Simulation summary

B2H6 on the bare (001) surface of TiSi2 in the C54 structure, associative (non-dissociative) adsorption at 0.64 nm⁻²
functional: r2SCAN+rVV10
remark: the thin slab distorts; the surface is metastable, as it has a lower form; at best metastable, as a reacted form is lower in r2SCAN+rVV10
shortest bond from adsorbate B to surface Ti: 2.37 Å
shortest bond from adsorbate H to surface Ti: 2.07 Å
largest change in B-H bond length on adsorption: 0.023 Å